A surface In atom (bonded to 4 O, and to N of the adsorbate; 1.1 Å below the adsorbate-free surface's top heavy atom) beside intact adsorbed Hf(NMe2)4 on pristine surface of amorphous InGaZnO<sub>4</sub> (adsorption density 0.86 nm⁻²) was studied in HSE06 ΔSCF on r2SCAN+rVV10 geometries (remark: its lab check passed, but had no case like this; one small patch, and a learned potential made the glass; partly dissociated, with a bond stretched by over 18%; its calibration, in a metal, may not carry over), where its In 3d5/2 XPS peak position on a binding-energy scale zeroed at the adsorbate-free surface's vacuum level and calibrated with one measured line equals 450.30 eV.